Crystal	Symmetry	System	Theory	Remark	Result
ordered WGe0.5Si1.5	Imma, orthorhombic	at a pressure of 3 GPa	PBEsol	-	density of states within about 0.4 eV of the Fermi level 0.167 states/eV per atom
ordered Hf0.5Zr0.5N	P3m1, trigonal	-	optB86b-vdW	-	density of states within about 0.4 eV of the Fermi level 0.328 states/eV per atom
Ba2LaCu2InO7	Pmm2, orthorhombic	-	WC	doubtful	density of states within about 0.4 eV of the Fermi level 0.139 states/eV per atom
La3Ti2AlO9	P4/mmm	-1% biaxial strain in the (100) plane	r²SCAN	-	density of states within about 0.4 eV of the Fermi level 0.308 states/eV per atom; energy relative to the unstrained cell 3.088 meV/atom; mean in-plane stress, positive in tension -4.204 GPa
Ta3VSe10	Cm	+2% biaxial strain in the (001) plane	PBE	-	density of states within about 0.4 eV of the Fermi level 0.486 states/eV per atom; energy relative to the unstrained cell 5.086 meV/atom; mean in-plane stress, positive in tension 1.332 GPa
Nb3VO8	C2/m, monoclinic	-	PBEsol	-	density of states within about 0.4 eV of the Fermi level 0.475 states/eV per atom; spin polarisation near the Fermi level 26.86 %; largest spin moment on one atom 1.792 μB
Cu12AlZnBi2	P-6m2	-2.4% uniaxial strain along [11-20]	AM05	-	density of states within about 0.4 eV of the Fermi level 0.312 states/eV per atom
Ti4NiP	P4/mcc, tetragonal	+1.5% equibiaxial strain in (100)	revPBE	-	density of states within about 0.4 eV of the Fermi level 1.030 states/eV per atom